DFT results

cubic Mn4 Mo1 Zn1 in #216
functional: r2SCAN
elastic tensor component C11: 220 GPa
elastic tensor component C12: 75.4 GPa
elastic tensor component C44: 91.9 GPa

Zn2FeTa2O8 in C2/c
functional: r²SCAN+U
elastic tensor component C44: 67.4 GPa
elastic tensor component C55: 43.8 GPa
elastic tensor component C66: 30.6 GPa
elastic tensor component C15: -7.7 GPa
elastic tensor component C25: -3.5 GPa
elastic tensor component C35: -9.2 GPa

EuAgBi in P63/mmc
functional: r²SCAN+rVV10
elastic tensor component C11: 111 GPa
elastic tensor component C12: 50.8 GPa
elastic tensor component C13: 26.2 GPa
elastic tensor component C33: 43.1 GPa
elastic tensor component C44: 28.3 GPa

Cs2Pt3Se4 in Fmmm
functional: r²SCAN+rVV10
elastic tensor component C44: 13.0 GPa
elastic tensor component C55: 3.8 GPa
elastic tensor component C66: 13.0 GPa

orthorhombic Ni2 Pt1 Zr1 in #63
functional: r2SCAN
elastic tensor component C44: 57.6 GPa
elastic tensor component C55: 66.7 GPa
elastic tensor component C66: 91.6 GPa

monoclinic Ca2 O6 Ta1 Y1 in #7
functional: r2SCAN
elastic tensor component C11: 219 GPa
elastic tensor component C12: 97.5 GPa
elastic tensor component C13: 71.4 GPa
elastic tensor component C22: 272 GPa
elastic tensor component C23: 87.1 GPa
elastic tensor component C33: 190 GPa

triclinic O10 P2 Sn5 in #2
functional: r2SCAN
elastic tensor component C45: 0.0 GPa
elastic tensor component C46: 1.9 GPa
elastic tensor component C56: -0.6 GPa

CoGe2 in Fm-3m
functional: r2SCAN
elastic tensor component C11: 190 GPa
elastic tensor component C12: 115 GPa
elastic tensor component C44: 43.3 GPa

monoclinic In1 Na3 S3 in #15
functional: r²SCAN+rVV10
elastic tensor component C44: 14.4 GPa
elastic tensor component C55: 11.5 GPa
elastic tensor component C66: 14.0 GPa
elastic tensor component C15: -9.6 GPa
elastic tensor component C25: -1.6 GPa
elastic tensor component C35: 0.1 GPa

triclinic C14H18Cl2N2O2 in #2
functional: r²SCAN+rVV10
elastic tensor component C44: 17.8 GPa
elastic tensor component C55: 5.1 GPa
elastic tensor component C66: 9.1 GPa
elastic tensor component C14: -0.4 GPa
elastic tensor component C15: -2.0 GPa
elastic tensor component C16: 2.3 GPa

orthorhombic Mn6 Ti5 W1 in #65
functional: r2SCAN
elastic tensor component C11: 233 GPa
elastic tensor component C12: 147 GPa
elastic tensor component C13: 92.1 GPa
elastic tensor component C22: 229 GPa
elastic tensor component C23: 93.6 GPa
elastic tensor component C33: 289 GPa

monoclinic Au1 Mn1 Se4 in #10
functional: r2SCAN
elastic tensor component C11: 53.0 GPa
elastic tensor component C12: 21.8 GPa
elastic tensor component C13: 16.1 GPa
elastic tensor component C22: 117 GPa
elastic tensor component C23: 26.9 GPa
elastic tensor component C33: 50.8 GPa